At the BEEF-vdW level, In₂Al₄P₅As (P3m1) shows a calculated largest spacing between adjacent energy levels near the Fermi level of 1.488 eV and a calculated electronic gap between occupied and empty levels of 1.488 eV.
According to HSE06, a (100)-oriented surface of Hg₃Zn₂Te₅ (C2) (20.0 Å film) has a mean nearest-neighbour distance of 2.667 angstrom, a film thickness (nucleus to nucleus) of 20.16 angstrom and a shortest interatomic contact of 2.459 angstrom.
At the HSE06 level, a neutral Mg vacancy in Ba2Mg3Ag (R-3m) (24-atom cell) shows a near-Fermi-level density of states (DOS, window half-width ≈ 0.4 eV) of 0.742 states/eV per atom.
According to PBEsol+DMFT, the (110) surface of Zr2MnRh (P4/mmm) (6.8 Å film) has a calculated E_gap of 0.00 eV.